Simulation summary

* barium zirconium sulfide (P6$_3$/mmc): PBE ΔE$_f$ -1.79 eV per atom
* Mo6C5 (C2/m): r²SCAN ΔE$_f$ -0.01 eV per atom
* Co1 Ir7 Ti4 (C2/m): PET-OMat-S (machine-learned potential) ΔE$_f$ -0.41 eV per atom
* Co1 Mn1 Pt1 (I4mm): PBEsol ΔE$_f$ -0.02 eV per atom
* Cd1 Pb3 Sn2 Te6 (Amm2): MACE-MPA-0 (machine-learned potential) ΔE$_f$ -0.36 eV per atom
* Ca1 Hf1 O6 Sc2 (R3): SevenNet-l3i5 (machine-learned potential) ΔE$_f$ -3.44 eV per atom
* Nb$_2$CS MAX phase: r2SCAN+rVV10 (remark: doubtful: it includes the strain energy of another functional's geometry) ΔE$_f$ -1.01 eV per atom
* TiTa (Cmmm): PBEsol ΔE$_f$ 0.06 eV per atom
* Cd3SiS (P3m1): MACE-MPA-0 (machine-learned potential) (remark: doubtful: it relaxed to a cell whose proportions differ from the given one's by over 8%) ΔE$_f$ 0.09 eV per atom
* Mn16 Rh7 V6 (Fm$\bar{3}$m): PBE ΔE$_f$ 0.12 eV per atom
* As4 Si3 (P31c): PBEsol ΔE$_f$ 0.11 eV per atom
* Co3 Pt1 Si4 (R3): LDA (remark: doubtful: it includes the strain energy of another functional's geometry) ΔE$_f$ -0.65 eV per atom
* PbGe7 (P3m1): PET-OMAD-S (machine-learned potential) ΔE$_f$ 0.11 eV per atom
* Co1 Mo3 (R$\bar{3}$m): PET-OMat-S (machine-learned potential) (remark: not the ground state) ΔE$_f$ 0.21 eV per atom
* K1 La1 O6 Sn2 (P4/mmm): r²SCAN ΔE$_f$ -2.37 eV per atom
* zirconium disulfide (I4$_1$/amd): PBE+D3(BJ) ΔE$_f$ -1.55 eV per atom; vs experimental value: ZrS2 (α, P-3m1): formation enthalpy -577.39 kJ/mol (298 K)
* Co1 Pd1 Si2 (P2$_1$/m): TPSS (remark: doubtful: it includes the strain energy of another functional's geometry) ΔE$_f$ -0.53 eV per atom
* Bi3 Cr4 O14 Y1 (R$\bar{3}$m): PBE+U ΔE$_f$ -2.13 eV per atom
* WC-type tantalum carbide: r²SCAN ΔE$_f$ -0.30 eV per atom; vs experimental value: TaC (NaCl type, Fm-3m): formation enthalpy -34.2 kcal/mol, or -0.742 eV/atom (298 K)
* ordered W$_{0.5}$Mo$_{0.5}$SSe (P3m1): optB88-vdW (remark: doubtful: it includes the strain energy of another functional's geometry) ΔE$_f$ -0.79 eV per atom
* LaAlO3 (P3m1): PBE ΔE$_f$ -2.77 eV per atom; vs experimental value: LaAlO3 (perovskite, R-3c): formation enthalpy -1801.6 kJ/mol (298 K)
* La1 O6 Pb2 Ta1 (Fm$\bar{3}$m): rSCAN (remark: doubtful: it includes the strain energy of another functional's geometry) ΔE$_f$ -2.43 eV per atom
* Nb3 O8 W1 (Cmmm): r²SCAN ΔE$_f$ -2.60 eV per atom
* C2 Ge1 Pb1 (P$\bar{4}$m2): optB88-vdW ΔE$_f$ 0.99 eV per atom